Computed values

GGA-PBEsol run on InAg2Mg in Fm-3m, -3% uniaxial strain along [111] (remark: doubtful) finished: energy relative to the unstrained cell = 8.347 meV/atom
LDA run on HfSSe in P3m1, +1% biaxial strain in the (0001) plane finished: energy relative to the unstrained cell = 2.117 meV/atom, mean in-plane stress, positive in tension = 1.567 GPa
GGA-PBE run on strontium diiodide in Pnma, +1.5% uniaxial strain along [100] finished: energy relative to the unstrained cell = 0.455 meV/atom, uniaxial stress, positive in tension = 0.229 GPa
MACE-MPA-0 (machine-learned potential) run on ferroelectric lithium metaniobate in R3c, -1.5% biaxial strain in the (0001) plane finished: energy relative to the unstrained cell = 3.272 meV/atom, mean in-plane stress, positive in tension = -3.194 GPa
PET-OMat-S (machine-learned potential) run on NbTaCN in P3m1, +0.5% biaxial strain in the (0001) plane finished: energy relative to the unstrained cell = 1.032 meV/atom, mean in-plane stress, positive in tension = 2.944 GPa
GFN1-xTB (tight binding) run on Ti3VWC5 in R3m, +1.5% shear strain between [0001] and [1-100] finished: energy relative to the unstrained cell = 1.069 meV/atom, shear stress = 2.431 GPa
GFN1-xTB (tight binding) run on ordered AlP0.75As0.25 in Cm, -1.2% uniaxial strain along [010] finished: energy relative to the unstrained cell = 0.955 meV/atom, uniaxial stress, positive in tension = -1.204 GPa
MACE-MPA-0 (machine-learned potential) run on AuAgCo2 in P-6m2, +2.25% uniaxial strain along [1-100] finished: energy relative to the unstrained cell = 3.048 meV/atom, uniaxial stress, positive in tension = 2.912 GPa
PET-MAD-S 1.6+D3(BJ) (machine-learned potential) run on Pb2HfTiO6 in Fm-3m, -1.5% biaxial strain in the (001) plane finished: energy relative to the unstrained cell = 6.926 meV/atom, mean in-plane stress, positive in tension = -5.863 GPa
GGA-PBEsol run on Hf2ZrS6, sheet, -2% biaxial strain in its plane (remark: doubtful) finished: energy relative to the unstrained cell = 9.920 meV/atom
LDA run on TiSiC2 in P3m1, +2% biaxial strain in the (0001) plane, other dimensions held finished: energy relative to the unstrained cell = 12.61 meV/atom, mean in-plane stress, positive in tension = 9.326 GPa
GGA-PBEsol run on CdZnSe2 in R3m, +3% biaxial strain in the (0001) plane, other dimensions held finished: energy relative to the unstrained cell = 16.13 meV/atom, mean in-plane stress, positive in tension = 3.452 GPa
PET-MAD-S 1.6 (machine-learned potential) run on Ba2ZrTiO6 in P4/mmm, +2% biaxial strain in the (110) plane finished: energy relative to the unstrained cell = 10.98 meV/atom, mean in-plane stress, positive in tension = 6.140 GPa
PET-OMAD-S (machine-learned potential) run on GaAuScY in P-43m, +0.8% biaxial strain in the (001) plane finished: energy relative to the unstrained cell = 0.615 meV/atom, mean in-plane stress, positive in tension = 0.604 GPa
PET-OMat-S (machine-learned potential) run on Sc2In2AlN5 in I4mm, +2.4% uniaxial strain along [001], other dimensions held finished: energy relative to the unstrained cell = 4.506 meV/atom, uniaxial stress, positive in tension = 4.723 GPa
PET-OMAD-S (machine-learned potential) run on ZrTi3O8 in P2/m, +1.5% biaxial strain in the (100) plane finished: energy relative to the unstrained cell = 4.344 meV/atom, mean in-plane stress, positive in tension = 4.375 GPa